First-principles data

WOF3, ultrathin sheet by hybrid DFT (HSE06) → DOS within ~0.4 eV of E_F 0.429 states/eV per atom